Computed values

AgCu8 in R-3 by MS-B86bl -> N(E) within ~0.2 eV of EF 0.299 states/eV per atom
PdPt8(110) slab in No. 139, 17.6 Å thin film by HSEsol -> theoretical E_gap 0.00 eV
AlAgTeSe in No. 24 by PBEsol -> hole effective mass (harmonic mean over directions) 0.239 m₀, G_VRH 16.60 GPa, VRH Young's modulus 45.21 GPa, highest phonon frequency at q = 0 for the cell used in the calculation 364.9 cm^-1, mixing enthalpy with respect to P-4m2 AgAlSe2 and P-4m2 AgAlTe2 7.837 meV atom⁻¹, Poisson's ratio (Voigt–Reuss–Hill average) 0.362
Ti2NbCo in P4/mmm, (110) surface, 4.2 Å film by MVS -> WF 4.15 eV
SnAg2AsSe4 in No. 1 by r2SCAN (remark: doubtful: the cell's symmetry or starting geometry may have kept it from a lower structure) -> N(E) within ~0.4 eV of EF 0.378 states/eV per atom
Rh2YAs2(100) slab in No. 129, 6.2 Å thin film by PBEsol -> surface energy per unit area 1.28 J/m²
MgCu3Ga2 in P63/mmc, (10-10) surface, 7.2 Å film by PET-OMat-S (machine-learned potential) -> surface energy per unit area 1.14 J/m²
Nb2PdPtGe2 in Pmc21 by PET-OMat-S (machine-learned potential) -> cell volume per atom 16.2 Å³ per atom
Zn2CdO3 in No. 6 by RS-DDH -> theoretical widest DOS gap near the Fermi level EF 1.844 eV, theoretical HOMO-LUMO energy gap ΔEHL 1.844 eV
Bi3Ba4KO in No. 140, neutral barium-site vacancy (site 2 of 2), 36-atom simulation cell by HSE06 (remark: doubtful: a hybrid seldom loses a moment, so this one has probably kept a false state from its start) -> theoretical widest DOS gap near the Fermi level EF 0.703 eV, total spin moment ms of the cell 0.000 Bohr magnetons, largest local magnetic moment (spin contribution) 0.173 Bohr magnetons
NbSe2 in No. 187 by HSE12s -> N(E) within ~0.4 eV of EF 0.667 states/eV per atom
Sc5Ge2Te2 in Cmce, As substituting for Ge, 1 in 8 by PET-OMat-S (machine-learned potential) -> energy of substitution -0.58 eV
ordered Cd0.25Zn0.75O(100) slab in No. 121, 9.4 Å thin film by r2SCAN -> surface energy per unit area 2.05 J/m²
IrBa6O2 in No. 12, strontium incorporated on the barium sublattice (next to 3 O), substituted fraction x = 1/18 by r2SCAN+SOC (remark: doubtful: it includes the strain energy of another functional's geometry) -> energy of substitution 0.03 eV
InGeS3, cadmium incorporated on the indium sublattice in a sheet, substituted fraction x = 1/8 by PBEsol -> energy of substitution 1.26 eV
ZrNaRb2OF5 in No. 107 by PBEsol -> ΔHf -3.13 eV/atom
Pb3S2Se(010) slab in No. 11, 12.0 Å thin film by r2SCAN+rVV10 -> theoretical E_gap 1.56 eV
SnPbTe2 in No. 38, gallium incorporated on the tin sublattice, substituted fraction x = 1/6 by r2SCAN+rVV10 -> energy of substitution 0.63 eV
Ni2B in I4/mcm, Rh substituting for Ni, 1 in 16 by r2SCAN+rVV10 -> N(E) within ~0.4 eV of EF 0.631 states/eV per atom
Ru3GaAl2 in Cmmm, (010) surface, 12.6 Å film by PBEsol -> surface energy per unit area 2.59 J/m²
Ni2CuMg5O8 in No. 123, neutral oxygen-site vacancy (next to 2 Mg and 4 Ni), 32-atom simulation cell by PBEsol -> N(E) within ~0.4 eV of EF 0.266 states/eV per atom, electron spin polarization in an energy window around EF -7.87 %, total spin moment ms of the cell 3.099 Bohr magnetons, largest local magnetic moment (spin contribution) 1.132 Bohr magnetons
Al4NiPt2 in No. 166 by HISS -> N(E) within ~0.2 eV of EF 0.321 states/eV per atom
GaCr3Mg2S8 in No. 166, neutral chromium-on-magnesium antisite defect, 28-atom cell, μi = μi(pure element) by SevenNet-0 (machine-learned potential) (remark: not the ground state) -> defect formation enthalpy ΔHf 1.88 eV
Ag2SrLi2P2 in No. 166 by PET-MAD-S 1.6 (machine-learned potential) -> elastic stiffness c44 25.91 GPa, Poisson's ratio (Voigt–Reuss–Hill average) 0.243, isotropic aggregate VP 4.587 km/s, transverse sound velocity vt of the polycrystalline aggregate 2.673 km/s, Debye temperature from elastic constants 333.6 K